At the PET-MAD corrected by r2SCAN+U, by classical dynamics level, SrBi2O4 (space group C2/m) (element: O, temperature: 1200, vacancies: 2) shows a log10 O self-diffusivity (or upper limit) in MD simulations with a DFT-corrected force field at T = 1200 K and 2% O-site vacancy concentration of -5.60 cm²/s, a log σ_ion (or upper bound) for O at T = 1200 K and 2% O-site vacancy concentration of -0.34 log₁₀ of S/cm and an O diffusion activation energy Ea (2% of O sites vacant, MD with a DFT-corrected MLIP) of 0.62 eV.
According to PET-MAD corrected by r2SCAN+U, by classical dynamics, Ac2Zn2O5 (space group Pnma) (element: O, temperature: 1200, vacancies: 2) has a log10 O self-diffusivity (or upper limit) in MD simulations with a DFT-corrected force field at T = 1200 K and 2% O-site vacancy concentration of -6.41 cm²/s and a log σ_ion (or upper bound) for O at T = 1200 K and 2% O-site vacancy concentration of -0.59 log₁₀ of S/cm.
At the PET-OMat corrected by r2SCAN, by classical dynamics level, TlNdO3 (space group Ibca) (element: O, temperature: 1200, vacancies: 2) shows a log10 O self-diffusivity (or upper limit) in MD simulations with a DFT-corrected force field at T = 1200 K and 2% O-site vacancy concentration of -6.33 cm²/s, a log σ_ion (or upper bound) for O at T = 1200 K and 2% O-site vacancy concentration of -0.83 log₁₀ of S/cm and an O diffusion activation energy Ea (2% of O sites vacant, MD with a DFT-corrected MLIP) of 0.91 eV.
According to PET-OMat corrected by r2SCAN, by classical dynamics, Tm3Bi13O24 (space group P1) has a log10 O self-diffusivity (or upper limit) in MD simulations with a DFT-corrected force field at T = 1200 K and 2% O-site vacancy concentration of -6.89 cm²/s and a log σ_ion (or upper bound) for O at T = 1200 K and 2% O-site vacancy concentration of -1.26 log₁₀ of S/cm.
At the PET-MAD corrected by r2SCAN, by classical dynamics level, norsethite BaMg(CO3)2 (space group R-3m) (element: O, temperature: 1200, vacancies: 2) shows a log10 O self-diffusivity (or upper limit) in MD simulations with a DFT-corrected force field at T = 1200 K and 2% O-site vacancy concentration of -6.63 cm²/s, a log₁₀ σ_O (ionic, 1200 K, 2% of O sites vacant, MD with DFT-corrected potential, value or upper limit) of -0.94 S/cm and an O diffusion activation energy Ea (2% of O sites vacant, MD with a DFT-corrected MLIP) of 0.42 eV.
At the PET-MAD corrected by r2SCAN+U, by classical dynamics level, Pb2ThO4 (space group I4/mmm) (element: O, temperature: 1200, vacancies: 2) shows a log10 O self-diffusivity (or upper limit) in MD simulations with a DFT-corrected force field at T = 1200 K and 2% O-site vacancy concentration of -6.20 cm²/s and a log σ_ion (or upper bound) for O at T = 1200 K and 2% O-site vacancy concentration of -0.62 log₁₀ of S/cm.